First-principles data

We ran HSE on AgAuInBS$_4$ (I$\bar{4}$, #82) (remark: doubtful: the cell and its end members may not have kept one structure) and found that its E$_{mix}$ (ref. Ag$_2$InBS$_4$ and Au$_2$InBS$_4$, both I$\bar{4}$) is -4.043 meV/atom.